Within r²SCAN, the (10-10) surface of hexagonal La(OH)3 (space group P63/m) (ending in O over 2 H, from the bulk band edges) is found to have an ionization potential (IP) of 5.7 eV.
A (001) slab of TiWO4 (space group P2/m, #10) (O termination above Ti, O, O, Ti, O, O and W, from the bulk band edges) was studied in HSE06, where its ionization potential (IP) equals 5.7 eV.
Within r²SCAN+rVV10, a (110) slab of Pb9O4Br10 (space group P4/n, #85) (half a layer of Br termination above Br and Pb, from the bulk band edges) is found to have an ionization potential (IP) of 6.6 eV.
A (0001) slab of W3MoSe8 (space group P-6m2, #187) (Se termination above W, Se, Se and Mo, from the bulk band edges) was studied in r²SCAN+rVV10, where its ionization potential (IP) equals 5.0 eV.
Within HSE06, a (001) slab of Y2ZnO4 (space group C2/m, #12) (O termination above Y, from the bulk band edges) is found to have an ionization potential (IP) of 7.0 eV.
A (111) slab of BaTi6O13 (space group P-1, #2) (O termination above 2 O and Ti, from the bulk band edges) was studied in HSE06, where its ionization potential (IP) equals 7.8 eV.
Within HSE06, a (201) slab of LiCa2C3H (space group P4/mbm, #127) (half a layer of H termination above C, from the bulk band edges) is found to have an ionization potential (IP) of 3.6 eV.
Within r²SCAN+rVV10, a (100) slab of LaY3Se6 (space group P21/m, #11) (Se termination above Y, Se and Se, from the bulk band edges) is found to have an ionization potential (IP) of 5.1 eV.
The (110) surface of Sb2O3 (space group Pccn) (ending in Sb over O, from the bulk band edges) was studied in r²SCAN, where its ionization potential (IP) equals 5.3 eV.
A (001) slab of ScAsS (space group Pnma, #62) (Sc termination above S, from the bulk band edges) was studied in HSE06, where its ionization potential (IP) equals 6.2 eV.
Within HSE06, a (001) slab of MgMo2O5 (space group Cmcm, #63) (O termination above Mo, from the bulk band edges) is found to have an ionization potential (IP) of 5.6 eV.
Within HSE06, a (100) slab of NaAuO2 (space group Cmcm, #63) (NaAuO2 termination above NaAuO2, from the bulk band edges) is found to have an ionization potential (IP) of 6.2 eV.
The (0001) surface of 2H-WTe2 (space group P63/mmc) (ending in Te over W, from the bulk band edges) was studied in r²SCAN+rVV10, where its ionization potential (IP) equals 4.8 eV.
Within r²SCAN, the (031) surface of Y4Zr3O12 (space group P-1) (ending in ZrO2 over Y4ZrO8, from the bulk band edges) is found to have an ionization potential (IP) of 5.7 eV.
Within HSE06, the (10-14) surface of Tl2Zr3OF12 (space group R-3m) (ending in half a plane of F over half a plane of F and F, from the bulk band edges) is found to have an ionization potential (IP) of 8.3 eV.
Within r²SCAN, a (011) slab of triclinic CaSi2O5 (Si termination above O, from the bulk band edges) is found to have an ionization potential (IP) of 6.9 eV.
A (010) slab of Cd3TeS2 (space group Fdd2, #43) (S termination above Cd2Te, from the bulk band edges) was studied in r²SCAN+rVV10, where its ionization potential (IP) equals 5.9 eV.
Within HSE06, a (110) slab of elpasolite Cs2AgSbCl6 (half a layer of Cl termination above Cs2AgSbCl2, from the bulk band edges) is found to have an ionization potential (IP) of 6.1 eV.
Within r²SCAN+rVV10, a (111) slab of PBr7 (space group Pnma, #62) (Br termination above Br and 2 Br, from the bulk band edges) is found to have an ionization potential (IP) of 6.4 eV.
A (100) slab of Ag2TeO3 (space group P21/c, #14) (Ag2O termination above TeO, from the bulk band edges) was studied in r²SCAN, where its ionization potential (IP) equals 5.2 eV.
Measurements on Te (P3121) find an ionisation energy of 4.9 eV (photoemission threshold). Within HSE06, a (02-21) slab of Te (space group R-3, #148) (Te termination above Te and Te, from the bulk band edges) is found to have an ionization potential (IP) of 4.8 eV.
Within r²SCAN+U, a (100) slab of BaNi(SO4)2 (space group C2/m, #12) (O termination above O and S, from the bulk band edges) is found to have an ionization potential (IP) of 8.1 eV.
A (100) slab of K2CaZr(C2O4)4·8H2O (space group I-4, #82) (O termination above O (out of 3 O), C, half a layer of H, C, 2 O (out of 3 O), O, 2 H, 2 O and O, from the bulk band edges) was studied in HSE06, where its ionization potential (IP) equals 8.3 eV.
Within HSE06, a (100) slab of half-Heusler ThPtSn (ThSn termination above Pt, from the bulk band edges) is found to have an ionization potential (IP) of 4.0 eV.
A (010) slab of kagome-staircase Ni3V2O8 (half a layer of O termination above NiVO2, from the bulk band edges) was studied in r²SCAN+U, where its ionization potential (IP) equals 8.0 eV.
Within HSE06, a (100) slab of NiFeO(PO4) (space group Pnma, #62) (O termination above FeO2P, from the bulk band edges) is found to have an ionization potential (IP) of 9.2 eV.
A (110) slab of Sr4Ti3IrO12 (space group P4/m, #83) (2 O termination above Ti3IrO4, from the bulk band edges) was studied in HSE06, where its ionization potential (IP) equals 6.1 eV.
The (11-1) surface of MnTiO4 (space group P21/c) (ending in O over MnTiO2, from the bulk band edges) was studied in r²SCAN+U, where its ionization potential (IP) equals 7.6 eV.
The (110) surface of Sr3Al2Bi4 (space group C2/c) (ending in half a plane of Sr over Bi, from the bulk band edges) was studied in HSE06, where its ionization potential (IP) equals 3.0 eV.
The (110) surface of MgCd2O3 (space group Cmc21) (ending in O over Cd, from the bulk band edges) was studied in HSE06, where its ionization potential (IP) equals 6.8 eV.
Within r²SCAN+rVV10, a (001) slab of BaLaCuTe3 (space group Pnma, #62) (Ba termination above Te, from the bulk band edges) is found to have an ionization potential (IP) of 3.2 eV.
Within HSE06, a (110) slab of Sc3MoO7 (space group C2221, #20) (O termination above 2 O, from the bulk band edges) is found to have an ionization potential (IP) of 6.2 eV.